Al₂Ru (Fddd), biaxially strained by -1% in the (100) plane
functional: PBEsol
energy relative to the unstrained cell: 3.548 meV/atom
mean in-plane stress, positive in tension: -4.225 GPa

CuRu₄Ta₃ (Pmmm), +3% axial strain in the [001] direction
functional: MACE-MPA-0 (machine-learned potential)
energy relative to the unstrained cell: 9.820 meV/atom
uniaxial stress, positive in tension: 6.792 GPa

CrSi₂ (Fddd), biaxially strained by +3% in the (001) plane
functional: r2SCAN+rVV10
energy relative to the unstrained cell: 21.06 meV/atom
mean in-plane stress, positive in tension: 9.151 GPa

AlCu₂BSe₄ (I4̄), +3% axial strain in the [001] direction
functional: vdW-DF3-opt1
energy relative to the unstrained cell: 3.505 meV/atom
uniaxial stress, positive in tension: 2.144 GPa

PbBaBO₃Br (P3), (0001) in-plane biaxial strain of +2.4%, no out-of-plane cell relaxation
functional: r²SCAN
energy relative to the unstrained cell: 7.434 meV/atom
mean in-plane stress, positive in tension: 2.044 GPa

Sn₂Ge₂S₃Se (Cm), biaxially strained by +2% in the (001) plane
functional: PBEsol
energy relative to the unstrained cell: 4.328 meV/atom
mean in-plane stress, positive in tension: 1.473 GPa

spinel In₂CdO₄, (111) in-plane biaxial strain of +2.4%, no out-of-plane cell relaxation
functional: SOGGA11
energy relative to the unstrained cell: 11.89 meV/atom
mean in-plane stress, positive in tension: 5.751 GPa

ordered InP₀.₈Sb₀.₂ (I4̄m2), (001) in-plane biaxial strain of -3%, no out-of-plane cell relaxation
functional: GFN1-xTB (tight binding)
energy relative to the unstrained cell: 23.56 meV/atom
mean in-plane stress, positive in tension: -4.817 GPa

ZnBaO₂ (Cmcm), biaxially strained by -0.5% in the (001) plane
functional: WC
energy relative to the unstrained cell: 0.589 meV/atom
mean in-plane stress, positive in tension: -1.249 GPa

AlGa₂PAs₂ (P3m1), (0001) in-plane biaxial strain of +1.5%, no out-of-plane cell relaxation
functional: OFR2
energy relative to the unstrained cell: 5.518 meV/atom
mean in-plane stress, positive in tension: 2.528 GPa

CsKH2S2 (Pm), -1% biaxial strain in the (100) plane
functional: optB88-vdW
energy relative to the unstrained cell: 0.421 meV/atom
mean in-plane stress, positive in tension: -0.255 GPa

orthorhombic ZnAs, -2.4% axial strain in the [010] direction
functional: PET-MAD-S 1.6 (machine-learned potential)
energy relative to the unstrained cell: 4.166 meV/atom
uniaxial stress, positive in tension: -2.810 GPa

ZnHgCd₂S₄ (R3m), +3% [11̄00] uniaxial strain, lateral dimensions fixed
functional: PBEsol
energy relative to the unstrained cell: 5.925 meV/atom
uniaxial stress, positive in tension: 2.670 GPa

Al₅In₂As₄P₃ (R3m), biaxially strained by -1% in the (0001) plane
functional: r²SCAN
energy relative to the unstrained cell: 2.448 meV/atom
mean in-plane stress, positive in tension: -1.707 GPa

Mg6SO3Se2 (P1), +3% biaxial strain in the (100) plane, other dimensions held
functional: r2SCAN+rVV10
energy relative to the unstrained cell: 16.72 meV/atom
mean in-plane stress, positive in tension: 4.897 GPa

Mo₈W₂NbTa (P1̄), biaxially strained by +2.4% in the (100) plane
functional: BEEF-vdW
remark: doubtful
energy relative to the unstrained cell: 22.19 meV/atom

YAgSe2 (C2/m), -0.5% biaxial strain in the (010) plane
functional: PBEsol
energy relative to the unstrained cell: 0.311 meV/atom
mean in-plane stress, positive in tension: -0.406 GPa

TaSi (Pnma), +1% axial strain in the [001] direction
functional: SevenNet-0 (machine-learned potential)
energy relative to the unstrained cell: 0.851 meV/atom
uniaxial stress, positive in tension: 1.783 GPa

Rb2PbCd2Se4 (C2/m), +2% uniaxial strain along [010]
functional: WC
energy relative to the unstrained cell: 1.630 meV/atom
uniaxial stress, positive in tension: 0.866 GPa

alpha-cristobalite SiO2 (P41212), -1% biaxial strain in the (110) plane
functional: non-SCC DFTB (tight binding)
energy relative to the unstrained cell: 0.361 meV/atom
mean in-plane stress, positive in tension: -0.425 GPa

SrO2 (Immm), +2% uniaxial strain along [100], other dimensions held
functional: PBEsol
energy relative to the unstrained cell: 2.116 meV/atom
uniaxial stress, positive in tension: 2.594 GPa

chalcopyrite MgSiP₂, +2% axial strain in the [110] direction
functional: PBEsol
energy relative to the unstrained cell: 1.709 meV/atom
uniaxial stress, positive in tension: 1.310 GPa

Ba3Lu4O9 (R3), +2.25% shear strain between [1-100] and [0001]
functional: r²SCAN
energy relative to the unstrained cell: 1.130 meV/atom
shear stress: 0.992 GPa

Zn₃Mg₂S₄Te (R3m), biaxially strained by +1.5% in the (0001) plane
functional: r²SCAN
energy relative to the unstrained cell: 3.698 meV/atom
mean in-plane stress, positive in tension: 1.706 GPa

GaIn₄AsSb₄ (Imm2), biaxially strained by +2.4% in the (001) plane
functional: PBEsol
energy relative to the unstrained cell: 6.897 meV/atom
mean in-plane stress, positive in tension: 1.407 GPa

ZnN₆ (C2), biaxially strained by -1.6% in the (001) plane
functional: r²SCAN
energy relative to the unstrained cell: 1.126 meV/atom
mean in-plane stress, positive in tension: -0.813 GPa

wurtzite BP (P63mc), -3% biaxial strain in the (0001) plane
functional: PET-OMAD-S (machine-learned potential)
energy relative to the unstrained cell: 29.03 meV/atom
mean in-plane stress, positive in tension: -14.03 GPa

AgTi (Pmma), (010) in-plane biaxial strain of +2.4%, no out-of-plane cell relaxation
functional: EAM (force field)
energy relative to the unstrained cell: 15.52 meV/atom
mean in-plane stress, positive in tension: 5.504 GPa

PbSb2O6-type CaSb₂O₆, biaxially strained by -4.5% in the (0001) plane
functional: PET-OMat-S+D3(BJ) (machine-learned potential)
energy relative to the unstrained cell: 55.83 meV/atom
mean in-plane stress, positive in tension: -15.12 GPa

ZnSiN2 (P3m1), +1.5% uniaxial strain along [11-20], other dimensions held
functional: PBEsol
energy relative to the unstrained cell: 1.948 meV/atom
uniaxial stress, positive in tension: 4.614 GPa

Mg2CdZnO4 (Cm), +1% biaxial strain in the (001) plane
functional: r2SCAN+D3(BJ)-ATM
energy relative to the unstrained cell: 1.225 meV/atom
mean in-plane stress, positive in tension: 1.530 GPa

SrAgO2 (P4/mmm), -0.8% uniaxial strain along [001]
functional: SevenNet-l3i5 (machine-learned potential)
energy relative to the unstrained cell: 0.373 meV/atom
uniaxial stress, positive in tension: -0.970 GPa